First-principles data

According to hybrid DFT (HSE06), a Ca<sub>Al</sub>-Li<sub>Al</sub> pair in 2H-AlN (charge 0, spin 1/2, about C1 symmetry, nucleus: Ca with 5 N at 2.21 to 2.89 Å, part of the defect, 2.48 Å from the atom with the most spin) has a calcium-43 NQCC of -1.57 MHz, a η of 0.88, a spin density integrated over the atom's Voronoi cell of 0.013 electrons, a s-orbital spin population in the atom's PAW sphere of 0.002 electrons, a p-orbital spin population in the atom's PAW sphere of 0.002 electrons and a d-orbital spin population in the atom's PAW sphere of 0.005 electrons.